r2SCAN gives Sc substituting for Al (site 2 of 5) in TiAl3 (I4/mmm) (4.17% Sc) a D(E) averaged from about 0.4 eV below to about 0.4 eV above E_F of 0.439 states/eV per atom.